Calculated properties

## MgEu<sub>2</sub>Ga<sub>2</sub> [P4/mbm]
PBE+U results
computed lowest unoccupied minus highest occupied band energy on the Brillouin-zone sampling grid (can exceed the band gap, 0 if smaller than 0.1 eV): 0.00 eV

## Ba<sub>3</sub>B<sub>2</sub>V<sub>3</sub>O<sub>12</sub> [P-62m]
PBE+U results
computed lowest unoccupied minus highest occupied band energy on the Brillouin-zone sampling grid (can exceed the band gap, 0 if smaller than 0.1 eV): 0.47 eV

## LiMn<sub>2</sub>F<sub>5</sub> [Cmcm]
PBE+U results
computed lowest unoccupied minus highest occupied band energy on the Brillouin-zone sampling grid (can exceed the band gap, 0 if smaller than 0.1 eV): 3.73 eV

## W<sub>6</sub>Co<sub>16</sub>Ge<sub>6</sub>Si [Fm-3m]
PBE results
computed lowest unoccupied minus highest occupied band energy on the Brillouin-zone sampling grid (can exceed the band gap, 0 if smaller than 0.1 eV): 0.00 eV

## K<sub>2</sub>Ti<sub>4</sub>Cr<sub>2</sub>O<sub>13</sub> [C2/m]
PBE+U results
computed lowest unoccupied minus highest occupied band energy on the Brillouin-zone sampling grid (can exceed the band gap, 0 if smaller than 0.1 eV): 0.00 eV

## Li<sub>2</sub>MnNiO<sub>4</sub> [Imma]
PBE+U results
computed lowest unoccupied minus highest occupied band energy on the Brillouin-zone sampling grid (can exceed the band gap, 0 if smaller than 0.1 eV): 0.67 eV

## Tb<sub>2</sub>FeAlO<sub>6</sub> [P2<sub>1</sub>/c]
r2SCAN results
remark: 4f levels left out
computed lowest unoccupied minus highest occupied band energy on the Brillouin-zone sampling grid (can exceed the band gap, 0 if smaller than 0.1 eV): 1.88 eV

## Sr<sub>3</sub>Cr<sub>2</sub>O<sub>6</sub> [R-3c]
r2SCAN results
computed lowest unoccupied minus highest occupied band energy on the Brillouin-zone sampling grid (can exceed the band gap, 0 if smaller than 0.1 eV): 1.93 eV

## Ca2MnSn2O7 [P-421m]
r2SCAN results
computed lowest unoccupied minus highest occupied band energy on the Brillouin-zone sampling grid (can exceed the band gap, 0 if smaller than 0.1 eV): 0.48 eV

## V<sub>3</sub>CrO<sub>4</sub>F<sub>4</sub> [Ama2]
r2SCAN results
computed lowest unoccupied minus highest occupied band energy on the Brillouin-zone sampling grid (can exceed the band gap, 0 if smaller than 0.1 eV): 0.44 eV

## Tl<sub>4</sub>CuCrF<sub>8</sub> [P4/mmm]
r2SCAN results
computed lowest unoccupied minus highest occupied band energy on the Brillouin-zone sampling grid (can exceed the band gap, 0 if smaller than 0.1 eV): 0.00 eV

## Li<sub>3</sub>Ho<sub>2</sub>GdPb<sub>3</sub> [Imm2]
PBE+U results
remark: 4f levels left out
computed lowest unoccupied minus highest occupied band energy on the Brillouin-zone sampling grid (can exceed the band gap, 0 if smaller than 0.1 eV): 0.00 eV